Simulation summary

We ran transition-state theory on PBE0-D3(BJ) on the gas-phase reaction Te(OiPr)2 + H2O → Te(OH)(OiPr) + iPrOH (remark: not checked against measurements; the barrier from the reactants' complex may be much higher) and found that its log10 of the pseudo-first-order rate constant in s⁻¹ at 100 Pa of co-reactant and 200 °C is -4.0, its log10 of the pseudo-first-order rate constant in s⁻¹ at 100 Pa of co-reactant and 300 °C is -2.9 and its log10 of the pseudo-first-order rate constant in s⁻¹ at 100 Pa of co-reactant and 400 °C is -2.1.

We ran GGA-PBEsol on a single Mo adatom on Rh(111) covered by one pseudomorphic Cu layer (remark: not checked against measurements; the adatom is metastable, as it's lower once it enters or rearranges the surface; it may sink or react before it hops; it's partly embedded in the top layer; the added element's arrangement is assumed) and found that its Ea for exchange with a surface atom is 0.088 eV.

We ran r2SCAN+rVV10 on a free-standing (101) film of 8 cation layers cut from polar orthorhombic (Pca21) Hf0.5Zr0.5O2 (polar axis c, Hf and Zr in alternate planes, 1×2 cell, with 3 × (F⁻ added on the positive face and O replaced by F on the negative face) per 74 Å² cell) (remark: not checked against measurements) and found that its average nearest-neighbour bond length in cation plane 7 starting from the polarisation's positive face is 2.136 Å and its average nearest-neighbour bond length in cation plane 8 starting from the polarisation's positive face is 2.034 Å.

We ran optB88-vdW//rev-vdW-DF2 on the H-transfer step from adsorbed MoHO2Cl to the Mo(110) surface, MoHO2Cl* → MoO2Cl* + H* (remark: the same calculation in rev-vdW-DF2 missed its lab check; the barrier may be too low, as DFT didn't follow the whole path) and found that its forward barrier Ea,fwd, referenced to the adsorbed reactant is 0.46 eV.

When MoF6 on the 2×1 reconstructed Ge(100) surface terminated by one Cl per dimer atom (not dissociated, surface concentration 0.78E14 cm-2) is calculated with r2SCAN+rVV10 (remark: the gap nearly closes, so it's sensitive to the cell and method), the net Bader charge of the adsorbate is -0.06 e and the vacuum level shift upon adsorption is -0.02 eV.

When a C atom (bonded to 3 H and N; C-N 1.46 Å; one of 8 alike) of intact adsorbed Ta(NMe2)5 on Ir(111) slab with a p(2×2) array of O adatoms in threefold fcc positions (¼ monolayer) (θ = 0.98 nm⁻²) is calculated with RPBE ΔSCF on r2SCAN+rVV10 geometries (remark: its lab check passed, but had no case like this; at best metastable, as a reacted form is lower), the binding energy of the C 1s photoemission line (zero at the Fermi level, calibrated using one measured line) is 285.40 eV.

When vacancy-assisted diffusion of substitutional Ge on Ga sites in GaAs (path: the lowest for long-range travel, charge -2) is calculated with HSE (remark: the same calculation in r2SCAN missed its lab check), the volume of migration, defined as +∂Em/∂p is 0.8 Å^3, the lowest slope of migration energy vs. tensile biaxial strain in the (001) plane among hop orientations is -53 meV/%, the rate of change of the diffusion barrier with equibiaxial tensile strain in the (001) plane, highest value over orientations is 94 meV/%, the lowest (signed) strain coefficient of the migration energy among orientations, under uniaxial tension along [110] is -36 meV/% and the upper limit over orientations of the slope of hopping barrier versus tensile strain, uniaxial loading along [110] is 58 meV/%.

When the band of the antisymmetric Si-H stretch of SiH3 bonded to Si (4 modes per cell) at the reacting site after the step Si2H6(g) → SiH3* + SiH3* (at an adatom and the nearest rest atom (bare Si and bare Si)) on clean Si(111)-2×2 with adatoms (computational cell 1.5 nm² in area) is calculated with GGA-PBEsol (remark: the product may have lower forms), the mean bond distance of the stretching bonds is 1.500 Å.